| compound | case | theory | remark | result |
|---|---|---|---|---|
| freestanding Hf0.5Zr0.5O2 membrane with (001) faces and 6 cation layers, derived from the polar oIII polymorph (Pca2_1) | polarization along c, alternating Hf and Zr planes, 1×2 supercell, 1 O²⁻ moved from the negative to the positive surface per 53 Å² cell | r²SCAN+rVV10 | not checked against measurements; it may have no barrier to the lower form; only metastable; the k-mesh can miss a band edge | ionization energy at the positive polar face 7.42 eV; ionization energy of the negative polar surface 8.06 eV; electron affinity of the positive polar surface 3.57 eV; electron affinity of the negative polar surface 4.20 eV; calculated band-gap energy (counting any surface states) 3.9 eV |
| freestanding (001)-oriented tetragonal ZrO2 (P42/nmc) thin film with a thickness of 6 cation layers | reference cell for hkl: 3.6 × 3.6 × 5.2 Å, adsorbate loading per face: 1 HF per 26 Å² | one-shot HSE06 on r²SCAN+rVV10 orbitals and geometries | not checked against measurements; the film left that phase as it relaxed, and what it became depends on the search; sensitive to the arrangement of H; the k-mesh can miss a band edge | ionization energy averaged over both surfaces 8.74 eV; χ (mean of both faces) 3.04 eV; calculated band-gap energy (counting any surface states) 5.7 eV |
| freestanding nanosheet of polar Pmn2_1-phase HfO2 with (011) faces and 2 cation layers | indices referred to a 3.4 × 5.1 × 3.8 Å cell, clean surfaces, faces labeled by the as-cut polarization | one-shot HSE06 on r²SCAN+rVV10 orbitals and geometries | not checked against measurements; the film left that phase as it relaxed, and what it became depends on the search; the k-mesh can miss a band edge | ionization energy at the positive polar face 7.53 eV; ionization energy of the negative polar surface 7.53 eV; electron affinity of the positive polar surface 1.95 eV; electron affinity of the negative polar surface 1.95 eV; calculated band-gap energy (counting any surface states) 5.6 eV |